Calculated properties

| crystal | symmetry | method | density of states at the Fermi level [per eV per atom] |
|---|---|---|---|
| Y₂Ni | Pnma | r2SCAN | 1.07 |
| Y4Ag2InAl | R-3m | r2SCAN | 0.60 |
| MnZr₄S₈ | F4̄3m | r2SCAN | 0.52 |
| HoFe₄Al₈ | I4/mmm | r2SCAN | 0.47 |
| Mg₁₄NbSb | P6̄m2 | r2SCAN | 0.50 |
| Sc₂Pd | Pnma | r2SCAN | 1.07 |
| Zr₂Ni₂Ga | Immm | r2SCAN | 0.70 |
| VCo₄Zn₃ | I4/mmm | r2SCAN | 0.42 |
| CaLa₂Pd₉ | R3̄m | r2SCAN | 0.45 |
| Cs₂AgSnCl₆ | I4/mmm | r2SCAN+rVV10 | 0.13 |
| LiCr5Te8 | F-43m | r2SCAN+rVV10 | 0.18 |
| LaRhCuZn | R3m | r2SCAN | 0.46 |
| ordered ZnIn₁.₅Ga₄.₅ | Immm | r2SCAN | 0.32 |
| V3Fe5 | Im-3m | r2SCAN | 0.67 |
| Sr₃InN | Pm3̄m | r2SCAN+rVV10 | 0.55 |
| ThIr | Cmcm | r2SCAN | 0.59 |
| LuCuAs₂ | P4/nmm | r2SCAN | 0.20 |
| Y₂Rh₂Si | C2/c | r2SCAN | 0.65 |
| Ti₄CuC₂ | Cmcm | r2SCAN | 0.53 |
| CoIr₇ | Fm3̄m | r2SCAN | 0.76 |
| FePS | Pmn21 | r2SCAN | 0.12 |
| zirconium ditelluride | C2/m | r2SCAN+rVV10 | 0.081 |
| Tb₈Rh₅C₁₂ | C2/m | r2SCAN | 0.21 |
| Ba3SrAs2N | Immm | r2SCAN+rVV10 | 0.54 |